Formula  System  Method  Remark  Result
clean Si(111)-2×2 with adatoms  band of the wag of BH2 bonded to Si (one mode per cell) at the reacting site after the step BH3(g) → BH2* + H* (at an adatom and the nearest rest atom (bare Si and bare Si)), simulation cell of 1.5 nm²  DFT-PBEsol  not checked against measurements; the product may have lower forms  IR intensity per cell from the dynamic dipole normal to the surface 4.6 km/mol
a-SiO₂ terminated by OH at an areal density of 4.1 nm⁻²  band of the Si-H stretch of SiH2 bonded to I and O (2 modes per cell) at the reacting site after the step O-H* + SiH2I2 → O-SiH2I* + HI, simulation cell of 1.5 nm²  DFT-PBEsol  not checked against measurements; one small patch, and a learned potential made the glass; the product may have lower forms; rough, from few k-points  absolute IR intensity A per cell (E ∥ surface, both directions summed) 61 km/mol
β-Si₃N₄(0001) with NH₂ and NH coverages of 6.0 and 6.0 nm⁻²  band of the bend of NH bonded to two Si (the lower in wavenumber of 2 such; one mode per cell) at the reacting site after the step N-H* + MoF6 → N-MoF5* + HF, simulation cell of 1.5 nm²  rev-vdW-DF2  not checked against measurements; the product may have lower forms  IR intensity per cell from the dynamic dipole normal to the surface 0.0 km/mol